Calculated properties

ZrV4Mo in F-43m, No. 216, neutral Mo vacancy defect, 24-atom supercell; HSE06; DOS near EF (about ±0.4 eV) 0.823 states/eV per atom
Y2PtAl6Ge4 in R-3m, No. 166, neutral Pt antisite on the Ge site (7-fold site), vs. pure elements, 52 atoms/cell; r2SCAN; ΔEf -1.2 eV
MgHgS2 in Cm, No. 8; LDA; hole eff. mass (directional harmonic avg.) 1.158 m_0
Cd2ZnSe3 in P31m, No. 157, (10-10) facet, film thickness 6.3 Å; HISS; ionization potential 6.8 eV
HfCoAl in P-62m, No. 189, (10-10) facet, film thickness 11.8 Å; HSE06; work function Φ 4.1 eV
Sr3TaTi2O9 in P-3m1, No. 164, neutral Ta antisite on the Ti site, 45-atom supercell; N12; DOS near EF (about ±0.4 eV) 0.222 states/eV per atom
ZnSnSbBi in R3m, (11-20) surface, 6.8 Å film; LDA; work function Φ 4.9 eV
FeCo2F6 in P-31m, No. 162, Al dopant on a Co site, on 1 of 6 sublattice sites; OFR2; net spin magnetization integrated over the cell 1.793 μ_B; largest local spin magnetic moment μ_spin 3.615 μ_B
HfSnO4 in Pmmm, No. 47, La dopant on a Hf site (site 2 of 2), on 1 of 4 sublattice sites; HSE06 (remark: doubtful: it includes the strain energy of another functional's geometry); substitution energy E_sub 5.5 eV
Y2TeSe in P63/mmc; PET-MAD-S 1.6 (machine-learned potential); enthalpy of formation -1.8 eV/atom
LaScC in Pmmn, No. 59; vdW-DF3-opt1; DOS near EF (about ±0.2 eV) 1.075 states/eV per atom
A15 Nb3Pt in Pm-3n, No. 223, Cr dopant on a Pt site, on 1 of 8 sublattice sites; PBEsol; DOS near EF (about ±0.4 eV) 0.985 states/eV per atom
RbTl2F7 in Cmmm, (100) surface, 3.4 Å film; r2SCAN; γ_surf 0.4 J/m^2
Sn2PbSi3C4Ge2 in P1, No. 1; PET-OMat-S (machine-learned potential); modulus of rigidity (Hill average) 37.40 GPa; polycrystalline Young's modulus (Hill) 98.30 GPa; highest zone-center phonon frequency of the computed cell 798.1 cm⁻¹; νH 0.314; polycrystalline P-wave velocity 4.878 km s⁻¹; polycrystalline shear wave velocity 2.539 km s⁻¹
CdZnS2 in Pmn2_1, No. 31, (110) facet, film thickness 13.7 Å; r2SCAN+rVV10+SOC; ionization potential 6.2 eV
AgCu2AsSe4 in Fmm2, No. 42; r2SCAN; DOS near EF (about ±0.4 eV) 0.228 states/eV per atom
cubic perovskite strontium nickelate, neutral Ni vacancy defect, 40-atom supercell; r2SCAN; mean radial displacement of the defect's first coordination shell (positive outward) 0.167 Å; max. displacement of host atoms 0.167 Å
aragonite (calcium carbonate), (001) facet, film thickness 15.9 Å; PET-OMat-S (machine-learned potential); γ_surf 0.6 J/m^2; vs expt.: CaCO3 (R-3c): surface energy = 0.23 J/m² (single crystal, solid-vapour)
Sb4Te3SeBr4 in P3m1; r2SCAN+D3(BJ); CBM effective mass 0.23 m_0
Cu2PdSiTe4 in I-42m, neutral Cu-on-Si antisite, 32-atom cell; vdW-DF-cx; DOS near EF (about ±0.4 eV) 0.588 states/eV per atom
LuSeO3F in P2_1/m, No. 11, H dopant on an O site (3-fold site), on 1 of 12 sublattice sites; PBEsol (remark: doubtful: the cell isn't fully relaxed); net spin magnetization integrated over the cell 1 μ_B; largest local spin magnetic moment μ_spin 0.169 μ_B
clausthalite (lead(II) selenide), Gd dopant on a Pb site, on 1 of 16 sublattice sites; HISS (remark: doubtful: the k-mesh, or the interpolation on it, may be too coarse); net spin magnetization integrated over the cell 7 μ_B
HfNb2Mo8 in C2/m, (001) surface, 6.9 Å film; r2SCAN; γ_surf 3.2 J/m^2
Ba5SSe4 in Immm, No. 71, (100) facet, film thickness 9.2 Å; r2SCAN; electron affinity χ 1.7 eV